Within harmonic transition-state theory on optB88-vdW//rev-vdW-DF2, the reaction Ti(Cp)* → Ti* + (Cp)* on Si-terminated C54-TiSi2(111) (remark: the same calculation in rev-vdW-DF2 missed its lab check on barriers; the surface itself rearranges) is found to have a log10 kb (s⁻¹ per site, unit coverages) at 300 °C of 9.8.
Within harmonic transition-state theory on rev-vdW-DF2, the elementary step AlI4* + * → AlI3* + I* on Al3Ta(110) with Al termination (remark: this method missed its lab check on barriers) is found to have a log10 kb (s⁻¹ per site, unit coverages) at 300 °C of 5.7.
AlH3(N(CH3)3)(a) → AlH2(N(CH3)3)(a) + H(a) on IrAl (110) with Al/Ir termination was studied in harmonic transition-state theory on r²SCAN+rVV10//rev-vdW-DF2 (remark: the same calculation in rev-vdW-DF2 missed its lab check on barriers; a bond is so stretched that an adsorbate may be little more than its pieces; it probably has a faster way to split), where its log10 kb (s⁻¹ per site, unit coverages) at 300 °C equals 10.3.
Within harmonic transition-state theory on RPBE//rev-vdW-DF2, SiH2F* → SiH2* + F* on Ir(211) is found to have a log10 kb (s⁻¹ per site, unit coverages) at 300 °C of 7.9.
Within harmonic transition-state theory on RPBE//rev-vdW-DF2, the reaction Zn(Me-amd)(C2H5)* → Zn(C2H5)* + Me-amd* on Ru(0001) (Me-amd: N,N'-dimethylacetamidinate) (remark: no saddle, as the path falls straight to the products; a reactant or product has no intact minimum) is found to have a log10 kb (s⁻¹ per site, unit coverages) at 300 °C of 6.0.
Within harmonic transition-state theory on rev-vdW-DF2, the reaction Al(Me-amd)I2* → AlI2* + Me-amd* on Al/Sc-terminated Al3Sc(111) (Me-amd: N,N'-dimethylacetamidinate) (remark: this method missed its lab check on barriers; DFT didn't follow the whole path) is found to have a log10 kb (s⁻¹ per site, unit coverages) at 300 °C of 6.2 and a base-10 logarithm of the reactive sticking coefficient at 300 °C of 0.0.
Within harmonic transition-state theory on rev-vdW-DF2, the surface dissociation step AlF2I* + * → AlFI* + F* on Al/Co-terminated CoAl(110) (remark: this method missed its lab check on barriers; a bond is so stretched that an adsorbate may be little more than its pieces) is found to have a log10 kb (s⁻¹ per site, unit coverages) at 300 °C of 3.5.
the reaction NH3* + Cl* → NH2* + HCl* on Ni/Si-terminated NiSi(010) (axes b < a < c) was studied in harmonic transition-state theory on RPBE//rev-vdW-DF2, where its log10 kb (s⁻¹ per site, unit coverages) at 300 °C equals 13.1.
Within harmonic transition-state theory on rev-vdW-DF2, SiFI2* dissociation to SiFI* + I* on Ni-terminated δ-Ni2Si(100) (cell axes ordered b < a < c) (remark: this method missed its lab check on barriers; an adsorbate has partly split; no saddle, as the path falls straight to the products) is found to have a log10 kb (s⁻¹ per site, unit coverages) at 300 °C of 5.9.
Within harmonic transition-state theory on optB88-vdW//rev-vdW-DF2, the reaction WF6* + Si* → WF5* + SiF* on W(110) (remark: the same calculation in rev-vdW-DF2 missed its lab check on barriers) is found to have a log10 kb (s⁻¹ per site, unit coverages) at 300 °C of -10.8.
Within harmonic transition-state theory on r²SCAN+rVV10//rev-vdW-DF2, the reaction Mo(N(CH3)2)(NH)* → Mo(HN(CH3)2)N* on Mo/N-terminated β-Mo2N(001) (remark: the same calculation in rev-vdW-DF2 missed its lab check on barriers; the program warned about an electronic state) is found to have a decadic logarithm of the backward rate coefficient in s⁻¹ at 300 °C of 0.6.
Within harmonic transition-state theory on RPBE//rev-vdW-DF2, SiHI2* → SiHI* + I* on Cu(111) (remark: no saddle, as the path falls straight to the products; a reactant or product has no intact minimum) is found to have a log10 kb (s⁻¹ per site, unit coverages) at 300 °C of 9.5.
Within harmonic transition-state theory on r²SCAN+rVV10//rev-vdW-DF2, WOCl4* → WOCl3* + Cl* on the Si-terminated tetragonal WSi2(112) surface (remark: the same calculation in rev-vdW-DF2 missed its lab check on barriers; the surface itself rearranges; the barrier may be too low, as DFT didn't follow the whole path; the saddle is mainly another motion than the bond's breaking) is found to have a log10 kb (s⁻¹ per site, unit coverages) at 300 °C of -1.7.
the reaction Ni(tmeda)(CH3)Cl* + H* → Ni(tmeda)Cl* + CH4* on Al/Ni-terminated NiAl(110) (tmeda: tetramethylethylenediamine) was studied in harmonic transition-state theory on RPBE//rev-vdW-DF2, where its log10 kb (s⁻¹ per site, unit coverages) at 300 °C equals -2.5.
Within harmonic transition-state theory on RPBE//rev-vdW-DF2, MoO2Cl2* → MoO2Cl* + Cl* on the Si-terminated tetragonal MoSi2(112) surface (remark: the surface itself rearranges) is found to have a log10 kb (s⁻¹ per site, unit coverages) at 300 °C of -1.3.
Within harmonic transition-state theory on optB88-vdW//rev-vdW-DF2, the reaction Ru(chd)(CO)3* → Ru(chd)(CO)2* + CO* on Al-terminated RuAl(100) (chd: 1,3-cyclohexadiene) (remark: the same calculation in rev-vdW-DF2 missed its lab check on barriers; DFT didn't follow the whole path) is found to have a log10 kb (s⁻¹ per site, unit coverages) at 300 °C of -3.7 and a base-10 logarithm of the reactive sticking coefficient at 300 °C of 0.0.
Within harmonic transition-state theory on rev-vdW-DF2, the reaction Al(CH3)3F* + MoF4* → Al(CH3)2F* + Mo(CH3)F4* on Mo(110) (remark: this method missed its lab check on barriers; a pose with a barely broken bond is lower) is found to have a log10 kb (s⁻¹ per site, unit coverages) at 300 °C of 1.4.
Within harmonic transition-state theory on r²SCAN+rVV10//rev-vdW-DF2, the reaction between adsorbed H2O and one oxygen adatom forming 2 surface-bound OH species on the (211) face of rhodium (remark: the same calculation in rev-vdW-DF2 missed its lab check on barriers; the barrier may be too low, as DFT didn't follow the whole path; the slab's lower magnetic state isn't used) is found to have a log10 kb (s⁻¹ per site, unit coverages) at 300 °C of 6.7.
the formation of surface-bound methylcyclopentadienyl and SiI3 from adsorbed cyclo[C(CH3)(SiI3)CHCHCHCH] on the Si termination of PtSi(011) (lattice constants b < a < c) was studied in harmonic transition-state theory on optB88-vdW//rev-vdW-DF2 (remark: the same calculation in rev-vdW-DF2 missed its lab check on barriers; a pose with a barely broken bond is lower), where its log10 kb (s⁻¹ per site, unit coverages) at 300 °C equals -3.1.
Within harmonic transition-state theory on rev-vdW-DF2, the formation of Al(N(CH3)3)* and H* from AlH(N(CH3)3)* on the (0001) face of cobalt (remark: this method missed its lab check on barriers) is found to have a log10 kb (s⁻¹ per site, unit coverages) at 300 °C of 11.5.
the reaction SiF3N(CH3)2* → N(CH3)2* + SiF3* on Si-terminated CoSi2(111) was studied in harmonic transition-state theory on RPBE//rev-vdW-DF2 (remark: only an estimate, as no saddle converged), where its log10 kb (s⁻¹ per site, unit coverages) at 300 °C equals -4.3 and its base-10 logarithm of the reactive sticking coefficient at 300 °C equals -22.5.
the SiCl3F* → SiCl3* + F* step on the Si-terminated RhSi(011) slab (MnP prototype, axes b < a < c) was studied in harmonic transition-state theory on RPBE//rev-vdW-DF2 (remark: further bonds break past the saddle), where its log10 kb (s⁻¹ per site, unit coverages) at 300 °C equals -5.0 and its base-10 logarithm of the reactive sticking coefficient at 300 °C equals -17.7.
Within harmonic transition-state theory on optB88-vdW//rev-vdW-DF2, the surface dissociation step Hf(NH2)Cl2* + * → Hf(NH2)Cl* + Cl* on Hf/N-terminated HfN(100) (remark: the same calculation in rev-vdW-DF2 missed its lab check on barriers; the program warned about an electronic state) is found to have a log10 kb (s⁻¹ per site, unit coverages) at 300 °C of 8.8.
Within harmonic transition-state theory on rev-vdW-DF2, the reaction Al(hfac)I* → AlI* + hfac* on Al-terminated θ-CuAl2(001) (hfac: hexafluoroacetylacetonate) (remark: this method missed its lab check on barriers; the surface itself rearranges; the saddle has no imaginary mode on a rigid slab) is found to have a log10 kb (s⁻¹ per site, unit coverages) at 300 °C of 8.2.
Within harmonic transition-state theory on r²SCAN+rVV10//rev-vdW-DF2, the reaction Br2* → 2 Br* on Al-terminated Al3Ti(110) (remark: the same calculation in rev-vdW-DF2 missed its lab check on barriers; no saddle, as the path falls straight to the products; a reactant or product has no intact minimum) is found to have a log10 kb (s⁻¹ per site, unit coverages) at 300 °C of -8.7.
Within harmonic transition-state theory on optB88-vdW//rev-vdW-DF2, the reaction TiCl4* + AlH3* → AlH3Cl* + TiCl3* on Al-terminated γ-TiAl(110) (remark: the same calculation in rev-vdW-DF2 missed its lab check on barriers; a bond is so stretched that an adsorbate may be little more than its pieces) is found to have a log10 kb (s⁻¹ per site, unit coverages) at 300 °C of 7.1.
Within harmonic transition-state theory on r²SCAN+rVV10//rev-vdW-DF2, Ta(CH3)3(ads) → Ta(CH3)2(ads) + CH3(ads) on TaSi2(10-12) with Si termination (remark: the same calculation in rev-vdW-DF2 missed its lab check on barriers) is found to have a log10 kb (s⁻¹ per site, unit coverages) at 300 °C of 3.4.
Within harmonic transition-state theory on RPBE//rev-vdW-DF2, the reaction SiFI3* → SiFI2* + I* on Si-terminated NbSi2(10-12) is found to have a log10 kb (s⁻¹ per site, unit coverages) at 300 °C of 0.6 and a base-10 logarithm of the reactive sticking coefficient at 300 °C of -8.2.